Calculated properties

| Crystal | System | Theory | Remark | O 1s XPS binding energy shift (initial-state approximation) referenced to the mean of all O sites in the defect-free film [eV] | Defect-induced initial-state shift in the O 1s binding energy of the same atom [eV] |
|---|---|---|---|---|---|
| reduced-density amorphous InGaZnO₄ (ρ = 5.53 g cm⁻³) | O atom (bonded to 2 In and 2 Zn; 3.18 Å from the defect) at interstitial H (charge +1; as a hydroxyl; nearest metals In at 2.6 Å, Zn at 2.7 Å, In at 2.8 Å, Ga at 3.0 Å and In at 3.1 Å) | r²SCAN | not checked against measurements; a learned potential made the glass; without the cell's charged background, about 0.2 eV higher per unit of positive charge; with the core hole its sign may differ | 0.13 | 0.23 |